DFT results

[WC] ordered Hf0.8Ti0.2N in I4/mmm: density of electronic states g(E) within roughly 0.2 eV on either side of the Fermi level = 0.341 states/eV per atom